Calculated properties

formula & space group & method & interband ε_2 averaged over 800–2500 nm \\
\hline
Ba2In4GaGe3 & P-4m2 & r2SCAN & 27 \\